First-principles data

According to PET-OMat-S (machine-learned potential), NiCd₃ (Pm3̄m, cubic) has a volume of 18.2 Å³/atom.

At the PET-OMat-S (machine-learned potential) level, NiCuAl2 (P2/m) (-1% biaxial strain in the (001) plane) shows a volume of 12.8 Å³/atom.